First-principles data

magnesium copper indium sulfide (Mg2CuInS4) (I-42m) | r2SCAN | electron effective mass m*: 0.23 m₀
calcium magnesium selenide (CaMgSe2) (Cmcm) | LMBJ (remark: doubtful) | electron effective mass m*: 0.65 m₀
VAsO5 (P4/nmm) | r2SCAN | electron effective mass m*: 3.06 m₀
ZrSnGe2O8 (Imm2) | r2SCAN | electron effective mass m*: 0.30 m₀
PbCd3SSe3 (Pmm2) | OFR2 | electron effective mass m*: 0.45 m₀
ordered Al0.5In0.5F2 (C2/c) | PBEsol | electron effective mass m*: 0.77 m₀
ordered Cd0.25Hg0.25Zn0.5S (Amm2) | PBEsol | electron effective mass m*: 0.10 m₀
ordered PbSe0.5S0.25Te0.25 (Cm) | r2SCAN (remark: doubtful) | electron effective mass m*: 0.16 m₀
SnPb3Se2Te2 (R3m) | rVV10 | electron effective mass m*: 0.12 m₀
Cu2YGaSe4 (I-42m) | N12 (remark: doubtful) | electron effective mass m*: 0.36 m₀
scandium vanadium oxide (ScVO4) (Cmcm) | MS0 | electron effective mass m*: 1.24 m₀
Zn4TaPN6 (Cm) | PBEsol | electron effective mass m*: 0.89 m₀